Simulation summary

We ran r2SCAN on NbP2 (C2/m) and found that its rigidity modulus is 111 GPa and its Young modulus is 271 GPa.

We ran r2SCAN+rVV10 on Sn₃SbAs₂ (P-3m1) and found that its E_form is 0.0 eV per atom.

When CaY₄ReIr₂AlH₂₄ (R3m) is calculated with r2SCAN, the clamped-ion dielectric permittivity ε(∞) is 5.02, the minimum optical phonon frequency at q = 0 is -335 cm^-1 and the maximum phonon frequency ω_max at Γ (with NAC) is 2107 cm^-1.

We ran r2SCAN on HfWC2 (P63/mmc) and found that its mean atomic volume is 11 Å3/atom.

When Ti3Ru3SiP2 (P-62m) is calculated with r2SCAN+rVV10, the net magnetic moment μ is 0.0 Bohr magnetons per atom.

When ZnBeS₂ (I-42d) is calculated with r2SCAN+rVV10, the density is 3.45 g/cm^3, the E_compound − E_competing phases is 11 meV per atom and the atomization energy per atom is 4.03 eV per atom.

When Ti3Nb2C3N2 (R-3m) is calculated with anisotropic Eliashberg theory in PBEsol, the superconducting transition temperature from anisotropic Eliashberg theory is 7.0 K.

We ran r2SCAN+rVV10 on Pb₂Se₁₁ (P2₁) and found that its mean atomic volume is 28 Å3/atom.